{"compound": "rhombohedral Zr2Rh2BiSb", "space_group": "R3m, #160", "system": "substitutional selenium on the bismuth site (Se_{Bi}), 1/4 substitution", "method": "LDA", "remark": "doubtful: it includes the strain energy of another functional's geometry", "substitution energy [eV]": 0.37}
{"compound": "W2Se3Te", "space_group": "P3m1", "system": "Ta substituting for W (next to 6 Se), 1 in 8", "method": "PBE+D3(BJ)", "substitution energy [eV]": -0.87}